Simulation summary

At the r2SCAN meta-GGA level, Y4Sb3S [Pmm2] shows a longest distance from Y to its first shell of neighbours of 3.133 Å. At the r2SCAN meta-GGA level, monoclinic La3YSc2O6 [C2/m] (+1% uniaxial strain along [001]) shows a longest distance from Y to its first shell of neighbours of 2.149 Å and a mean transverse strain of -0.361 %.